Simulation summary

Crystal, Symmetry, Functional, CIE 1976 lightness, a* value, Yellowness (b*), C* (CIELAB color)
TmIn3, Pm-3m, DFT (r2SCAN), 89, -1, 2, 3